Simulation summary

Calculations on the BaNi2Ga2 (100) surface (I4/mmm, no. 139) (slab thickness = 8.3 Å) with r2SCAN+rVV10 yield a density of states within about 0.2 eV of the Fermi level of 0.563 states/eV per atom. With DFT (r2SCAN), we obtain for the V5Pd7 (110) surface (C2/m, no. 12) (slab thickness = 10.3 Å) a density of states within about 0.2 eV of the Fermi level of 0.967 states/eV per atom. With DFT (r2SCAN), we obtain for the ordered Hf0.25Zr0.5Ti0.25N (11-20) surface (P3m1, no. 156) (slab thickness = 6.2 Å) a density of states within about 0.2 eV of the Fermi level of 0.520 states/eV per atom. Calculations on the Ti6MoCo5 (010) surface (Cmmm, no. 65) (slab thickness = 18.8 Å) with SG4 yield a density of states within about 0.2 eV of the Fermi level of 0.846 states/eV per atom. Calculations on Ti5WZn2 (I4/mmm, no. 139) with BLYP yield a density of states within about 0.2 eV of the Fermi level of 1.394 states/eV per atom. Calculations on Ti4Ru (R-3m, no. 166) with r2SCAN+SOC yield a density of states within about 0.2 eV of the Fermi level of 0.880 states/eV per atom. Calculations on a (110) surface slab of RuCo2Al (thickness ≈ 8 Å, Ga substituted for the outermost Al) with HSEsol yield a density of states within about 0.2 eV of the Fermi level of 0.336 states/eV per atom, a spin polarisation near the Fermi level of -18.32 % and a largest spin moment on one atom of 2.008 μB. With rVV10, we obtain for a 2D form of NbSeTe (R3m, no. 160) (3-layer stack) a density of states within about 0.2 eV of the Fermi level of 1.060 states/eV per atom. Calculations on AuAgIn (I4mm, no. 107) with hybrid DFT (HSE06) yield a density of states within about 0.2 eV of the Fermi level of 0.203 states/eV per atom. With DFT (r2SCAN), we obtain for Zr4TiZn (P4/mmm, no. 123) a density of states within about 0.2 eV of the Fermi level of 1.229 states/eV per atom. Calculations on the Mg2YAs2 (10-11) surface (P-3m1, no. 164) (slab thickness = 13.1 Å) with DFT (r2SCAN) yield a density of states within about 0.2 eV of the Fermi level of 0.330 states/eV per atom. Calculations on the YScIrNi (110) surface (F-43m, no. 216) (slab thickness = 6.9 Å) with DFT (PBEsol) (remark: doubtful) yield a density of states within about 0.2 eV of the Fermi level of 0.775 states/eV per atom. Calculations on the PtGeSb (001) surface (P21/c, no. 14) (slab thickness = 8.8 Å) with DFT (LDA) yield a density of states within about 0.2 eV of the Fermi level of 0.473 states/eV per atom. Calculations on the WPd3 (100) surface (I4/mmm, no. 139) (slab thickness = 3.8 Å) with DFT (r2SCAN) (remark: doubtful) yield a density of states within about 0.2 eV of the Fermi level of 0.985 states/eV per atom. Calculations on Mg2YNi (Cmcm, no. 63) with r2SCAN+rVV10 yield a density of states within about 0.2 eV of the Fermi level of 0.576 states/eV per atom. With DFT (r2SCAN), we obtain for the Ti4FeZn (101) surface (P4/mmm, no. 123) (slab thickness = 11.3 Å) a density of states within about 0.2 eV of the Fermi level of 0.792 states/eV per atom. With WC, we obtain for the Ca2AlF8 (100) surface (C2/m, no. 12) (slab thickness = 8.8 Å) a density of states within about 0.2 eV of the Fermi level of 0.943 states/eV per atom. With DFT (PBEsol), we obtain for the PdAu2Sn4 (110) surface (C2/m, no. 12) (slab thickness = 7.8 Å) a density of states within about 0.2 eV of the Fermi level of 0.453 states/eV per atom. Calculations on the (10-10) surface of Hf2Pd3In (P-3m1) (4.0 Å film) with DFT (PBEsol) yield a density of states within about 0.2 eV of the Fermi level of 0.686 states/eV per atom. With r2SCAN+D3(BJ), we obtain for the Y3PSe2 (11-20) surface (P-3m1, no. 164) (slab thickness = 8.0 Å) a density of states within about 0.2 eV of the Fermi level of 0.539 states/eV per atom. Calculations on the (100) surface of AuIn8Bi2 (C2/m) (8.5 Å film) with hybrid DFT (HSE06) yield a density of states within about 0.2 eV of the Fermi level of 0.445 states/eV per atom. Calculations on the Pt5Cu4 (100) surface (I4/mmm, no. 139) (slab thickness = 4.0 Å) with r2SCAN+SOC yield a density of states within about 0.2 eV of the Fermi level of 0.993 states/eV per atom. With DFT (LDA), we obtain for the (100) facet of cherepanovite (RhAs) (slab thickness = 14.1 Å) a density of states within about 0.2 eV of the Fermi level of 0.580 states/eV per atom. With DFT (r2SCAN), we obtain for the TiTaSb (001) surface (I4/mmm, no. 139) (slab thickness = 14.3 Å) a density of states within about 0.2 eV of the Fermi level of 0.711 states/eV per atom. With hybrid DFT (HSE06), we obtain for the La3P2 (11-20) surface (R-3m, no. 166) (slab thickness = 4.1 Å) a density of states within about 0.2 eV of the Fermi level of 0.913 states/eV per atom. With DFT (PBEsol), we obtain for the (110) surface of TiW4 (I4/m) (5.0 Å film) a density of states within about 0.2 eV of the Fermi level of 0.929 states/eV per atom. With v2-sregTM, we obtain for the Au5Zn2 (110) surface (C2/c, no. 15) (slab thickness = 9.1 Å) a density of states within about 0.2 eV of the Fermi level of 0.306 states/eV per atom. Calculations on the Co5Pd (10-10) surface (P-3m1, no. 164) (slab thickness = 6.6 Å) with DFT (PBEsol) yield a density of states within about 0.2 eV of the Fermi level of 1.157 states/eV per atom, a spin polarisation near the Fermi level of -73.77 % and a largest spin moment on one atom of 1.961 μB. Calculations on Pd6AlSn2 (P-62m, no. 189) with hybrid DFT (HSE06) yield a density of states within about 0.2 eV of the Fermi level of 0.264 states/eV per atom. With DFT (r2SCAN), we obtain for V3Ir (Fm-3m, no. 225) a density of states within about 0.2 eV of the Fermi level of 0.631 states/eV per atom and a mean Fermi velocity of 2.717 10⁵ m/s. With WC, we obtain for a sheet of Ti2PS2 (R-3m) (3 layers) a density of states within about 0.2 eV of the Fermi level of 0.479 states/eV per atom. With DFT (r2SCAN), we obtain for the (100) surface of Ta3Nb2Fe (Cmmm) (9.0 Å film) a density of states within about 0.2 eV of the Fermi level of 0.997 states/eV per atom, a spin polarisation near the Fermi level of 9.01 % and a largest spin moment on one atom of 2.479 μB.